Computed values

LiCu3 in Pm-3m, No. 221 (applied [110]–[001] shear of +2.4%) was studied in LAK, where its DOS near EF (about ±0.2 eV) equals 0.347 states/eV per atom, its strain energy Es equals 1.036 meV per atom and its shear stress σs equals 1.227 GPa.

CaRhAl4Si2 in P4/mmm (on the lattice of SrRhAl4Si2) was studied in DFT (LDA), where its DOS near EF (about ±0.2 eV) equals 0.228 states/eV per atom.

Sc2Ag3 in I4/mmm, No. 139 (10 GPa) was studied in DFT (PBEsol), where its DOS near EF (about ±0.2 eV) equals 0.640 states/eV per atom.

BaAu2GaGe in I-4m2, No. 119 (biaxially strained by -1.5% in the (110) plane) was studied in mBEEF, where its DOS near EF (about ±0.2 eV) equals 0.421 states/eV per atom, its strain energy Es equals 2.024 meV per atom and its direction-averaged in-plane stress σip (positive for tension) equals -1.009 GPa.

SrPbCu2O2Se2 in P3m1 was studied in rVV10, where its DOS near EF (about ±0.2 eV) equals 0.838 states/eV per atom, its polycrystalline shear modulus in the Voigt-Reuss-Hill approximation equals 17.15 GPa, its Young's modulus (Voigt–Reuss–Hill average) equals 46.99 GPa, its single-crystal elastic constant C11 equals 89.21 GPa, its single-crystal elastic constant C12 equals 56.11 GPa and its single-crystal elastic constant C13 equals 48.20 GPa.

A15 V3Si was studied in rev-vdW-DF2, where its DOS near EF (about ±0.2 eV) equals 1.599 states/eV per atom.

Within TPSS, HfPtNiAl in F-43m is found to have a DOS near EF (about ±0.2 eV) of 0.622 states/eV per atom and an avg. Fermi velocity vF of 4.421 10⁵ m/s.

TaTiGe2Si2 in Amm2, No. 38 was studied in DFT (PBEsol), where its DOS near EF (about ±0.2 eV) equals 0.511 states/eV per atom, its polycrystalline shear modulus in the Voigt-Reuss-Hill approximation equals 100.8 GPa, its Young's modulus (Voigt–Reuss–Hill average) equals 248.6 GPa, its intraband plasma frequency ωp (isotropic average) equals 4.892 eV, its direction-averaged ρλ equals 11.87 10⁻¹⁶ Ω m² and its νH equals 0.233.

Ag2SbTe in P-6m2, No. 187 was studied in mBEEF, where its DOS near EF (about ±0.2 eV) equals 0.470 states/eV per atom.

Within DFT (r2SCAN), Nb4B2SnAs in P-6m2, No. 187 is found to have a DOS near EF (about ±0.2 eV) of 0.379 states/eV per atom.

HfCoNiSi2 in I-4m2 was studied in r2SCAN+SOC, where its DOS near EF (about ±0.2 eV) equals 0.379 states/eV per atom, its maximum site-projected spin moment equals 0.915 Bohr magnetons and its magnitude of the largest atomic orbital magnetic moment equals 0.042 Bohr magnetons.

Within hybrid DFT (HSE06), Ir2Ag in I4/mmm is found to have a DOS near EF (about ±0.2 eV) of 0.467 states/eV per atom and an avg. Fermi velocity vF of 5.710 10⁵ m/s.

Within DFT (LDA), HfMo3N4 in Pm-3m, No. 221 is found to have a DOS near EF (about ±0.2 eV) of 0.752 states/eV per atom.

Ca2Pd4SiGeSb2 in Amm2, No. 38 (with the lattice vectors of Ca2Pd4SiGeAs2) was studied in hybrid DFT (HSE06), where its DOS near EF (about ±0.2 eV) equals 0.305 states/eV per atom.

Lu2PbI2 in R-3m (-2.25% biaxial strain in the (0001) plane, other dimensions held) was studied in BEEF-vdW, where its DOS near EF (about ±0.2 eV) equals 0.168 states/eV per atom, its strain energy Es equals 8.079 meV per atom and its direction-averaged in-plane stress σip (positive for tension) equals -1.414 GPa.

SnGe in P-3m1, No. 164 was studied in LDA (VWN), where its DOS near EF (about ±0.2 eV) equals 0.240 states/eV per atom and its avg. Fermi velocity vF equals 4.336 10⁵ m/s.